First-principles data

Within r2SCAN, Ga4SnO8 in C2/m (at 600 K) is found to have a phonon thermal conductivity of 6.4 W/(m·K), a phonon thermal conductivity of the isotopically pure crystal of 6.5 W/(m·K), a lattice thermal conductivity including grain-boundary scattering (100 nm grains) of 4.7 W/(m·K), a phonon thermal diffusivity D_ph of 2.0 mm²/s, a volumetric specific heat at constant volume of 3.28 MJ/(m³ K) and a specific-heat-weighted anharmonic phonon linewidth in percent of frequency of 3.0. BaAg2SnSe4 in I222 was studied in r2SCAN+rVV10 and r2SCAN, where its longitudinal piezoelectric e constant maximised over direction equals 0.12 C m⁻², its piezoelectric coefficient d_33 maximized over crystal orientation equals 3.6 pC/N, its largest shear component of the piezoelectric strain tensor equals 8.4 pC/N, its magnitude of the hydrostatic piezoelectric coefficient d_h equals 0.0 pC/N, its highest longitudinal piezoelectric coefficient g equals 32.1 mV m/N and its maximum k_t² equals 0.2 %. Within r2SCAN, Ruddlesden–Popper BaLa2In2O7 is found to have an E_f of -2.82 eV per atom. Within PBEsol, cubic Fe5Rh3 in Im-3m is found to have an ω_p for majority-spin electrons of 4.5 eV, a Fermi-level DOS of majority-spin electrons of 0.11 per eV per atom, an e–ph coupling parameter λ_maj of majority-spin electrons of 0.076, a spin-resolved λ_tr for the majority channel of 0.073, a plasma frequency of the minority-spin carriers of 2.5 eV and a N(E_F) for minority spin of 0.48 per eV per atom. Within r2SCAN with spin–orbit coupling, monoclinic Ba2Zn2P2O in C2/m (remark: The undoped crystal's own electrons and holes change the coefficient by 10 μV/K or more up to 10¹⁸ per cm³ at 900 K, and the second set's often at heavier doping and lower temperature too. Those values hang on the gap, and on giving electrons and holes the same relaxation time. r2SCAN usually makes a gap too narrow. HSE06 gives these bands a gap of 1.61 eV) is found to have an equilibrium electron-hole pair density of the undoped crystal at 600 K of 5.6e+14 cm⁻³ and an equilibrium electron-hole pair density of the undoped crystal at 900 K of 5.6e+16 cm⁻³. Within HSE06 with spin–orbit coupling, holes in La(CN2)F in Cmcm is found to have a S (900 K, doping 1e+18 cm⁻³) of 639 uV/K, a S (900 K, doping 1e+19 cm⁻³) of 441 uV/K, a S (900 K, doping 1e+20 cm⁻³) of 249 uV/K and a S (900 K, doping 1e+21 cm⁻³) of 96 uV/K. Holes in orthorhombic Ag5(AsO4)F2 in Amm2 was studied in r2SCAN with spin–orbit coupling (remark: The undoped crystal's own electrons and holes change the coefficient by 10 μV/K or more up to 10²⁰ per cm³ at 300 K, up to 10²⁰ at 600 K and up to 10²¹ at 900 K, and the second set's often at heavier doping and lower temperature too. Those values, of which some even have their sign reversed, hang on the gap, and on giving electrons and holes the same relaxation time. r2SCAN usually makes a gap too narrow. HSE06 gives these bands a gap of 1.15 eV), where its S (900 K, doping 1e+18 cm⁻³) equals -73 uV/K, its S (900 K, doping 1e+19 cm⁻³) equals -69 uV/K, its S (900 K, doping 1e+20 cm⁻³) equals -15 uV/K and its S (900 K, doping 1e+21 cm⁻³) equals 142 uV/K. Within r2SCAN, orthorhombic Ru2Si3 in Pbcn is found to have a c_v at 298 K of 0.370 J/g·K.